First-principles data

rigid-ion Morse (force field) run on CoZnO2 (R-3m), initially C2/m finished: atomic volume = 9.3 Å^3/atom
GW (G0W0@PBE) run on BeO (P42/mnm), (001) in-plane biaxial strain of -2% finished: theoretical lowest direct band-gap energy E_dir = 10.23 eV [measured: unstrained BeO (P63mc): band gap = 10.6 eV]
r2SCAN run on Mg5Zn2O7 (Immm) finished: theoretical lowest direct band-gap energy E_dir = 3.548 eV
GLLB-SC run on gahnite (ZnAl2O4), (001) in-plane biaxial strain of +3% finished: theoretical E_gap = 6.20 eV